Simulation summary

| Compound | Symmetry | System | Functional | Remark | Result | experiment |
|---|---|---|---|---|---|---|
| strontium indium arsenide SrIn4As2 | C2/m, #12 | - | N12 | - | density of states within about 0.2 eV of the Fermi energy 0.393 states/eV per atom | - |
| Ti-Pt-Al compound TiPt2Al | P4/mmm, #123 | -3% (001) biaxial strain, out-of-plane dimension fixed | HSE06 | - | density of states within about 0.2 eV of the Fermi energy 0.296 states/eV per atom; Fermi velocity averaged over the Fermi surface 6.542 10⁵ m/s; E(ε) − E(0) 44.92 meV per atom; average in-plane normal stress (+ tensile, − compressive) -17.66 GPa | - |
| Ti-Cr compound Ti3Cr2 | R-3m, #166 | - | r2SCAN+rVV10 | - | density of states within about 0.2 eV of the Fermi energy 0.775 states/eV per atom | - |
| β-dichromium nitride | - | - | HSE06 | - | density of states within about 0.2 eV of the Fermi energy 0.551 states/eV per atom; G_VRH 156.2 GPa; Young's modulus (Voigt–Reuss–Hill average) 405.0 GPa; elastic stiffness coefficient c11 540.6 GPa; elastic stiffness coefficient c12 166.9 GPa; elastic stiffness coefficient c13 284.3 GPa | Young's modulus = 313.8 GPa (hexagonal) |
| MoS2Se2Sn | C2/m, #12 | lattice fixed to that of HfSnS2Se2 | r2SCAN+rVV10 | - | density of states within about 0.2 eV of the Fermi energy 0.390 states/eV per atom; G_VRH 15.68 GPa; Young's modulus (Voigt–Reuss–Hill average) 36.65 GPa; VRH Poisson's ratio 0.168 | - |
| Pt8Cu | I4/mmm | - | MS-B86bl | - | density of states within about 0.2 eV of the Fermi energy 1.227 states/eV per atom | - |
| La-Tb-Ag compound La2TbAg | I4/mmm, #139 | - | HSE06 | - | density of states within about 0.2 eV of the Fermi energy 0.889 states/eV per atom; spin polarisation near the Fermi level -4.28 %; highest spin moment of any atom 6.230 Bohr magnetons | - |
| Y-Mg-Al compound Y3Mg4Al2 | C2/m, #12 | lattice fixed to that of Y3In4Al2 | HSE06 | - | density of states within about 0.2 eV of the Fermi energy 0.564 states/eV per atom | - |
| chromium ruthenium bromide CrRuBr6 | C2/m, #12 | - | rev-vdW-DF2 | - | density of states within about 0.2 eV of the Fermi energy 0.651 states/eV per atom; spin polarisation near the Fermi level -42.06 %; highest spin moment of any atom 3.084 Bohr magnetons | - |
| Sc-Cu compound Sc3Cu4 | I4/mmm, #139 | +1.6% (001) biaxial strain, out-of-plane dimension fixed | r2SCAN+rVV10 | - | density of states within about 0.2 eV of the Fermi energy 0.515 states/eV per atom; spin polarisation near the Fermi level 29.38 %; highest spin moment of any atom 0.322 Bohr magnetons | - |
| C2Ge3Pb | P3m1, #156 | lattice fixed to that of SnGe3C2 | r²SCAN | - | density of states within about 0.2 eV of the Fermi energy 0.110 states/eV per atom | - |
| Sr-Ni-Ir-Sn compound SrNiIrSn2 | P4/nmm, #129 | - | vdW-DF-C09 | - | density of states within about 0.2 eV of the Fermi energy 0.624 states/eV per atom | - |
| Fe-Pt-Co-Ni compound Fe2PtCoNi4 | P4/mmm, #123 | - | PBEsol | - | density of states within about 0.2 eV of the Fermi energy 0.831 states/eV per atom; spin polarisation near the Fermi level -58.98 %; highest spin moment of any atom 2.895 Bohr magnetons; orbital magnetic moment μL of the most magnetic species 0.066 Bohr magnetons; G_VRH 106.4 GPa; Young's modulus (Voigt–Reuss–Hill average) 275.9 GPa | - |
| Sb4SeTe5 | Imm2 | at 4.5 GPa | LDA | - | density of states within about 0.2 eV of the Fermi energy 0.610 states/eV per atom | - |
| tungsten palladium nickel germanide WPdNi2Ge2 | P4mm, #99 | [110], [001] shear strain component = +3.38% | PBEsol | - | density of states within about 0.2 eV of the Fermi energy 0.771 states/eV per atom; E(ε) − E(0) 2.448 meV per atom; shear stress component 1.728 GPa | - |
| Ti-V-Pd compound TiVPd4 | C2/m, #12 | - | WC | - | density of states within about 0.2 eV of the Fermi energy 0.904 states/eV per atom | - |
| Co2FeSi | Fm-3m | +5.4% shear strain between [001] and [110] | WC | doubtful: the average over energy may be far from the value at the Fermi level itself, and can even change the other way | density of states within about 0.2 eV of the Fermi energy 1.178 states/eV per atom | - |
| MgAl | C2/m | - | PBEsol | - | density of states within about 0.2 eV of the Fermi energy 0.408 states/eV per atom | - |
| Fe-Co-Pd compound Fe4Co3Pd | I4/mmm, #139 | - | PBEsol | - | density of states within about 0.2 eV of the Fermi energy 0.776 states/eV per atom; spin polarisation near the Fermi level -63.46 %; highest spin moment of any atom 2.730 Bohr magnetons | - |
| Hf-Ni-Al compound HfNi2Al5 | I4/mmm, #139 | -4.5% (001) biaxial strain, out-of-plane dimension fixed | PBEsol | - | density of states within about 0.2 eV of the Fermi energy 0.253 states/eV per atom; E(ε) − E(0) 63.76 meV per atom; average in-plane normal stress (+ tensile, − compressive) -17.65 GPa | - |
| NiNb2S4Se2 | C2/m | +1.2% shear strain between [001] and [010] | HSE06+D3(BJ) | - | density of states within about 0.2 eV of the Fermi energy 0.140 states/eV per atom | - |
| Cu-Al compound Cu2Al3 | P-3m1, #164 | uniaxial [1-100] strain of +2.4% | WC | - | density of states within about 0.2 eV of the Fermi energy 0.274 states/eV per atom | - |
| NbWGe2Si2 | C2/m | at 5 GPa | v2-sregTM | - | density of states within about 0.2 eV of the Fermi energy 0.250 states/eV per atom | - |
| HgTiPt6 | P4/mmm | - | PBEsol | - | density of states within about 0.2 eV of the Fermi energy 0.746 states/eV per atom | - |
| Au-Ag-Ga compound AuAgGa2 | Cmcm, #63 | - | r2SCAN+SOC | - | density of states within about 0.2 eV of the Fermi energy 0.293 states/eV per atom | - |
| S3SeSnV | Pm, #6 | lattice fixed to that of TaSnS3Se | EV93 | - | density of states within about 0.2 eV of the Fermi energy 0.351 states/eV per atom; spin polarisation near the Fermi level 83.26 %; highest spin moment of any atom 1.207 Bohr magnetons | - |
| YRh2B2C | I4/mmm | at 5 GPa | HSE06 | - | density of states within about 0.2 eV of the Fermi energy 0.214 states/eV per atom | - |
| Fe3Ni | P2/m | +1% uniaxial strain along [100] | PBEsol+SOC | - | density of states within about 0.2 eV of the Fermi energy 0.996 states/eV per atom; highest spin moment of any atom 2.470 Bohr magnetons; largest orbital moment magnitude on any atom 0.050 Bohr magnetons | - |
| Pd2PtAuZn | Cmcm | - | r²SCAN | - | density of states within about 0.2 eV of the Fermi energy 0.554 states/eV per atom | - |
| Zr-Cu-Al compound ZrCuAl | Imma, #74 | uniaxial [010] strain of -3% | PBEsol | - | density of states within about 0.2 eV of the Fermi energy 1.156 states/eV per atom; E(ε) − E(0) 10.09 meV per atom; longitudinal stress in uniaxial tension (+) or compression (−) -6.913 GPa | - |
| Nb-Cu-Al compound NbCuAl | Imma, #74 | - | PBEsol | - | density of states within about 0.2 eV of the Fermi energy 0.515 states/eV per atom | - |
| lanthanum lead nitride La3PbN2 | I4/mmm, #139 | lattice fixed to that of La3SnN2 | M06-SX | - | density of states within about 0.2 eV of the Fermi energy 0.301 states/eV per atom | - |